zinc-blende gallium antimonide, V_Sb, q = +3, defect density 1×10²⁰ cm⁻³, RTA at 300 K, without phonon-carrier scattering by PBEsol (partly with r2SCAN force constants) + T-matrix and Boltzmann transport (remark: the same calculation in r2SCAN missed its lab check on dopants that give free carriers; the defect's scattering is probably a little low; the host's gap nearly or wholly closes in this functional; a lower structure may have been missed; this charge state may not be the stable one) -> phonon frequency at 50% cumulative lattice thermal conductivity 0.75 THz, phonon mean free path (MFP) at which cumulative κ reaches 50% of the total 170 nm
β-gallium oxide in C2/m, gallium-site gadolinium, 1×10²⁰ cm⁻³ neutral defects on octahedrally coordinated Ga sites, at 300 K within the relaxation time approximation by PBEsol (partly with r2SCAN force constants) + T-matrix and Boltzmann transport (remark: the same calculation in r2SCAN missed its lab check) -> phonon frequency at 50% cumulative lattice thermal conductivity 2.2 THz, phonon mean free path (MFP) at which cumulative κ reaches 50% of the total 35 nm
alpha-Al2O3 in R-3c, Zr on Al's site, neutral, 1 unpaired electron, 1e20 defects/cm³, 300 K, relaxation-time approximation by r2SCAN + T-matrix and Boltzmann transport (remark: this method missed its lab check; leaves out scattering by the defect's spin or reorientation) -> phonon frequency at 50% cumulative lattice thermal conductivity 4.3 THz, phonon mean free path (MFP) at which cumulative κ reaches 50% of the total 38 nm
wurtzite gallium nitride, gallium-site platinum, charge state -1, 2 unpaired electrons, free-carrier scattering neglected, defect concentration 1 × 10²⁰ cm⁻³, T = 300 K, RTA by HSE06 (partly with r2SCAN force constants) + T-matrix and Boltzmann transport (remark: the same calculation in r2SCAN missed its lab check on dopants that give free carriers; the defect's scattering is probably a little low; leaves out scattering by the defect's spin or reorientation) -> phonon frequency at 50% cumulative lattice thermal conductivity 4.5 THz, phonon mean free path (MFP) at which cumulative κ reaches 50% of the total 85 nm
cubic indium oxide, indium-site beryllium, In site of C2 symmetry, q = +3, off-centre Be, no free-carrier scattering, 1×10²⁰ cm⁻³, 300 K, RTA by r2SCAN + T-matrix and Boltzmann transport (remark: this method missed its lab check on dopants that give free carriers; the defect's scattering is probably a little low) -> phonon frequency at 50% cumulative lattice thermal conductivity 1.2 THz, phonon mean free path (MFP) at which cumulative κ reaches 50% of the total 180 nm
4H-silicon carbide, silicon-site copper, 4H polytype, hexagonal Si site, charge state -2, 1 unpaired electron, free-carrier scattering neglected, defect concentration 1×10²⁰ cm⁻³, T = 300 K, RTA by r2SCAN + T-matrix and Boltzmann transport (remark: this method missed its lab check on dopants that give free carriers; the defect's scattering is probably a little low; leaves out scattering by the defect's spin or reorientation; rough, as its electronic state depends on the k-points; sensitive to a small gap between the defect's levels) -> phonon frequency at 50% cumulative lattice thermal conductivity 2.4 THz, phonon mean free path (MFP) at which cumulative κ reaches 50% of the total 1600 nm
cubic aluminum phosphide, aluminum-site iron, neutral defect with 5 unpaired electrons, concentration 1 × 10²⁰ cm⁻³, T = 300 K, RTA by PBEsol (partly with r2SCAN force constants) + T-matrix and Boltzmann transport (remark: the same calculation in r2SCAN missed its lab check; leaves out scattering by the defect's spin or reorientation) -> phonon frequency at 50% cumulative lattice thermal conductivity 2.2 THz, phonon mean free path (MFP) at which cumulative κ reaches 50% of the total 300 nm
diamond (carbon), substitutional tungsten impurity, net charge -1, 1 unpaired e⁻, 1E20 defects/cc, temperature 300 K, relaxation-time approx., free-carrier scattering omitted by r2SCAN + T-matrix and Boltzmann transport (remark: this method missed its lab check on dopants that give free carriers; leaves out scattering by the defect's spin or reorientation; rough, as its electronic state depends on the k-points; the force constants are rough) -> phonon frequency at 50% cumulative lattice thermal conductivity 13 THz, phonon mean free path (MFP) at which cumulative κ reaches 50% of the total 100 nm
rock-salt magnesium oxide, interstitial copper, net charge +2, 1 unpaired e⁻, 1E20 defects/cc, temperature 300 K, relaxation-time approx., free-carrier scattering omitted by r2SCAN + T-matrix and Boltzmann transport (remark: this method missed its lab check on dopants that give free carriers; the defect's scattering is probably a little low; leaves out scattering by the defect's spin or reorientation; may not be converged in the phonon mesh) -> phonon frequency at 50% cumulative lattice thermal conductivity 6.6 THz, phonon mean free path (MFP) at which cumulative κ reaches 50% of the total 18 nm
zinc-blende aluminum arsenide, arsenic-site germanium, charge state +1, 2 unpaired electrons, free-carrier scattering neglected, defect concentration 1 × 10²⁰ cm⁻³, T = 300 K, RTA by PBEsol (partly with r2SCAN force constants) + T-matrix and Boltzmann transport (remark: the same calculation in r2SCAN missed its lab check on dopants that give free carriers; the defect's scattering is probably a little low; leaves out scattering by the defect's spin or reorientation; rough, as its electronic state depends on the k-points; sensitive to a small gap between the defect's levels) -> phonon frequency at 50% cumulative lattice thermal conductivity 1.6 THz, phonon mean free path (MFP) at which cumulative κ reaches 50% of the total 260 nm
tetragonal germanium dioxide, interstitial boron, q = +3, defect density 1×10²⁰ cm⁻³, RTA at 300 K, without phonon-carrier scattering by r2SCAN + T-matrix and Boltzmann transport (remark: this method missed its lab check on dopants that give free carriers; the defect's scattering is probably a little low) -> phonon frequency at 50% cumulative lattice thermal conductivity 3.2 THz, phonon mean free path (MFP) at which cumulative κ reaches 50% of the total 71 nm
beta-Si3N4 in P63/m, Cd on Si's site, charge -2, no free-carrier scattering, 1e20 defects/cm³, 300 K, relaxation-time approximation by r2SCAN + T-matrix and Boltzmann transport (remark: this method missed its lab check on dopants that give free carriers; the defect's scattering is probably a little low; this method makes the pure crystal's conductivity far too high) -> phonon frequency at 50% cumulative lattice thermal conductivity 4.5 THz, phonon mean free path (MFP) at which cumulative κ reaches 50% of the total 50 nm
baddeleyite-type hafnium oxide, hafnium-site magnesium, net charge +1, 1 unpaired e⁻, 1E20 defects/cc, temperature 300 K, relaxation-time approx., free-carrier scattering omitted by r2SCAN + T-matrix and Boltzmann transport (remark: this method missed its lab check on dopants that give free carriers; the defect's scattering is probably a little low; leaves out scattering by the defect's spin or reorientation; the host's anharmonic force constants fit less well than usual; rough, as a distortion around the defect is nearly unstable) -> phonon frequency at 50% cumulative lattice thermal conductivity 2.2 THz, phonon mean free path (MFP) at which cumulative κ reaches 50% of the total 19 nm
cassiterite (tin dioxide), tin-site magnesium, net charge -1, 1 unpaired e⁻, 1E20 defects/cc, temperature 300 K, relaxation-time approx., free-carrier scattering omitted by r2SCAN + T-matrix and Boltzmann transport (remark: this method missed its lab check on dopants that give free carriers; the defect's scattering is probably a little low; leaves out scattering by the defect's spin or reorientation; the change in the bonds probably reaches beyond the atoms calculated; sensitive to a small gap between the defect's levels) -> phonon frequency at 50% cumulative lattice thermal conductivity 2.4 THz, phonon mean free path (MFP) at which cumulative κ reaches 50% of the total 81 nm